Computed values

HISS gives an As vacancy plus H close to the interface between Al2O3 and the cation-terminated (001) face of In0.5Ga0.5As (4.9 Å from interface 1 into the In0.5Ga0.5As, whose upper (001) face is cation-terminated and abuts Al2O3) (remark: one site in one model; a metastable level in HSE06; the same calculation in HSE06 missed its lab check) a trap energy ET − EV for the +2/+1 transition, with respect to the In0.5Ga0.5As valence band of 0.74 eV and a trap energy ET − EV for the +1/0 transition, with respect to the In0.5Ga0.5As valence band of 0.30 eV.